formula  space group  case  theory  result  experiment
GeO6Si2  C2/c, no. 15  -  DFT (r2SCAN)  ρ 2.97 g/cc; energy relative to competing phases 42 meV atom⁻¹; atomization energy per atom 5.94 eV per atom  -
B4W  P63/mmc, no. 194  -  r2SCAN+rVV10  ρ 9.17 g/cc; energy relative to competing phases 0 meV atom⁻¹; atomization energy per atom 6.97 eV per atom; N(EF) 0.09 per eV per atom  -
beta-GeTa3  -  -  OFR2  ρ 15.03 g/cc; N(EF) 0.52 per eV per atom  GeTa3 (Fe3P type, I-4): density = 14.83 g/cm³ (X-ray density, X-ray powder diffraction)
InRb3Sb2  Ibam, no. 72  -  r2SCAN+rVV10  ρ 4.01 g/cc; energy relative to competing phases -3 meV atom⁻¹; atomization energy per atom 2.35 eV per atom  -
ordered Hg0.5Zn0.5Te  P-4m2, no. 115  -  r2SCAN+rVV10  ρ 6.93 g/cc; energy relative to competing phases 11 meV atom⁻¹; atomization energy per atom 2.19 eV per atom  -
Ti8W56Zn  R3m, no. 160  non-spin-polarized  DFT (r2SCAN)  ρ 17.31 g/cc; atomization energy per atom 7.40 eV per atom; N(EF) 0.44 per eV per atom  -
Cu17Y2  R-3m, no. 166  -  DFT (r2SCAN)  ρ 8.20 g/cc; energy relative to competing phases 8 meV atom⁻¹; atomization energy per atom 4.03 eV per atom; N(EF) 0.44 per eV per atom  -
ullmannite-type BiIrSe  -  -  DFT (r2SCAN)  ρ 12.49 g/cc; energy relative to competing phases -73 meV atom⁻¹; atomization energy per atom 4.29 eV per atom  density = 12.82 g/cm³ (pyrite type, 298 K, ordered, X-ray density)
Sn3Sr  R-3m, no. 166  -  DFT (PBEsol)  ρ 6.60 g/cc; energy relative to competing phases -16 meV atom⁻¹; N(EF) 0.48 per eV per atom  -
Ag2BaMg9  I41/amd, no. 141  -  DFT (r2SCAN)  ρ 3.30 g/cc; energy relative to competing phases -15 meV atom⁻¹; atomization energy per atom 2.07 eV per atom; N(EF) 0.48 per eV per atom  -
Ga3Zr2  Fdd2, no. 43  -  r2SCAN+rVV10  ρ 7.32 g/cc; energy relative to competing phases -3 meV atom⁻¹; atomization energy per atom 4.92 eV per atom; N(EF) 0.46 per eV per atom  -
MgO16S16Zn31  C2, no. 5  -  r2SCANh  ρ 4.81 g/cc; energy relative to competing phases 82 meV atom⁻¹  -
B2HfO6Zn  R-3, no. 148  -  r2SCAN+rVV10  ρ 6.16 g/cc; energy relative to competing phases 40 meV atom⁻¹; atomization energy per atom 6.61 eV per atom  -
CoFe5  P-3m1, no. 164  -  DFT (r2SCAN)  ρ 8.13 g/cc; energy relative to competing phases 12 meV atom⁻¹; atomization energy per atom 4.75 eV per atom; N(EF) 0.64 per eV per atom  -
Cl4Zr  Pca21, no. 29  -  r2SCAN+rVV10  ρ 2.86 g/cc; energy relative to competing phases -430 meV atom⁻¹; atomization energy per atom 4.38 eV per atom  Cl4Zr (P2/c): cohesive energy = 4.28 eV per atom (heats of formation); Cl4Zr (monoclinic, P2/c): density = 2.803 g/cm³ (288 K)
Li2NiIn8  P4/mmm  -  DFT (r2SCAN)  ρ 6.85 g/cc; energy relative to competing phases 9 meV atom⁻¹; atomization energy per atom 2.65 eV per atom; N(EF) 0.33 per eV per atom  -
Mg32Pt16AlSn15  Fmm2  -  MS2  ρ 7.64 g/cc; N(EF) 0.19 per eV per atom  -
AsF5Tl2  Cm, no. 8  -  r2SCAN+rVV10  ρ 7.03 g/cc; energy relative to competing phases 12 meV atom⁻¹; atomization energy per atom 3.61 eV per atom  -
FeGeRe2  I-4m2, no. 119  -  DFT (r2SCAN)  ρ 15.07 g/cc; energy relative to competing phases 302 meV atom⁻¹; atomization energy per atom 5.63 eV per atom; N(EF) 0.70 per eV per atom  -
Cu2LiSe4Ta  P-42m, no. 111  -  DFT (r2SCAN)  ρ 5.23 g/cc; energy relative to competing phases 0 meV atom⁻¹; atomization energy per atom 4.22 eV per atom  -
BeHgN4Si2  I-4, no. 82  -  DFT (r2SCAN)  ρ 6.50 g/cc; energy relative to competing phases 391 meV atom⁻¹; atomization energy per atom 4.78 eV per atom  -
IrLa2Ni2  Immm, no. 71  -  r2SCAN+rVV10  ρ 10.07 g/cc; energy relative to competing phases 23 meV atom⁻¹; atomization energy per atom 5.63 eV per atom; N(EF) 0.91 per eV per atom  -
F5K2Sm  Pnma, no. 62  -  DFT (r2SCAN)  ρ 4.08 g/cc; energy relative to competing phases 9 meV atom⁻¹  -
Cu2PSe3  Imm2, no. 44  -  DFT (r2SCAN)  ρ 5.32 g/cc; energy relative to competing phases 46 meV atom⁻¹; atomization energy per atom 3.28 eV per atom; N(EF) 0.26 per eV per atom  -
GeHfTe  P4/nmm, no. 129  non-spin-polarized  r2SCAN+rVV10  ρ 9.17 g/cc; atomization energy per atom 5.20 eV per atom; N(EF) 0.191 per eV per atom  GeHfTe (tetragonal, P4/nmm): density = 9.88 g/cm³ (X-ray density)
BBrMg2N2  C2/c, no. 15  -  DFT (r2SCAN)  ρ 3.00 g/cc; energy relative to competing phases 6 meV atom⁻¹; atomization energy per atom 4.69 eV per atom  BBrMg2N2 (monoclinic): density = 3.004 g/cm³ (powder, X-ray density)
Sc10OS13  Pm  no spin  DFT (r2SCAN)  ρ 3.29 g/cc; atomization energy per atom 5.63 eV per atom; N(EF) 0.155 per eV per atom  -
Cd2CuGaTe4  I-42m, no. 121  -  DFT (r2SCAN)  ρ 5.80 g/cc; energy relative to competing phases 25 meV atom⁻¹; atomization energy per atom 2.68 eV per atom  -
O6SnTi2  P-31m, no. 162  -  r2SCAN+rVV10  ρ 5.36 g/cc; energy relative to competing phases 39 meV atom⁻¹; atomization energy per atom 6.24 eV per atom  -
AlC2Cr3 MAX phase  P63/mmc, no. 194  -  DFT (PBEsol)  ρ 5.70 g/cc; energy relative to competing phases 80 meV atom⁻¹; N(EF) 0.78 per eV per atom  -
AsHgSb  R3m, no. 160  -  r2SCAN+rVV10  ρ 7.63 g/cc; energy relative to competing phases 72 meV atom⁻¹; atomization energy per atom 2.12 eV per atom; N(EF) 0.17 per eV per atom  -
LaGaTe2  Pmc21  -  DFT (r2SCAN)  ρ 6.05 g/cc; energy relative to competing phases 57 meV atom⁻¹; atomization energy per atom 4.06 eV per atom; N(EF) 0.09 per eV per atom  -